We ran rev-vdW-DF2 on the surface reaction HCOOH* + O* ⟶ HCOO* + OH* on the Mo(111) slab and found that its O-H separation at the saddle point for the dissociating bond is 1.13 Å, its H–O distance in the transition state, forming bond is 1.36 Å, its ν_imag of the transition state (magnitude, slab frozen) is 609 cm^-1, its net adsorbate charge at the transition state from Bader analysis is -1.87 e and its ZPE correction to the forward barrier is -0.08 eV.